First-principles data

Task: estimate the DFT-PBEsol result for GaAlPSb (Pmm2) (remark: doubtful: the gap is so narrow that the bands may be inverted).
Answer: effective mass of electrons 0.15 m₀

Q: What does DFT-PBE give for Hf1 O1 S3 Sn1 (Cm, #8) (+3.6% uniaxial strain along [010]) (remark: doubtful)?
A: The effective mass of electrons is 0.39 m₀.

Q: What does DFT-PBE give for Ge1 N4 Si2 (P2₁/m, #11)?
A: The effective mass of electrons is 0.42 m₀.

Q: What does DFT (LDA) give for InAl4As4Sb (Imm2) (+2.4% uniaxial strain along [100])?
A: The effective mass of electrons is 0.12 m₀.

Task: estimate the GLLB-SC result for Ge2 Sc2 Te5 (P3̄m1, #164).
Answer: effective mass of electrons 0.49 m₀

Q: What does r2SCAN+D3(BJ) give for Mg5ZnP2BiAs (Amm2)?
A: The effective mass of electrons is 0.37 m₀.

Task: estimate the GFN1-xTB (tight binding) result for Ge7 Si6 Sn1 (R3, #146) (+1.6% biaxial strain in the (0001) plane).
Answer: effective mass of electrons 0.33 m₀

Q: What does DFT-PBE give for Al1 Ga2 O6 Sc1 (R3, #146) (+3.6% shear strain between [11-20] and [1-100])?
A: The effective mass of electrons is 0.37 m₀.

Task: estimate the DFT-PBEsol result for Ge3 O12 Pb3 W1 (R3, #146) (remark: doubtful).
Answer: effective mass of electrons 2.43 m₀

Task: estimate the DFT-PBE result for InNbO₄ (indium orthoniobate) (Cmmm, #65).
Answer: effective mass of electrons 0.61 m₀

Task: estimate the DFT-PBEsol result for Al1 Cu4 In3 O8 (P2/m, #10).
Answer: effective mass of electrons 0.50 m₀

Task: estimate the DFT-PBE result for Mg3 O4 Zn1 (Pm3̄m, #221).
Answer: effective mass of electrons 0.27 m₀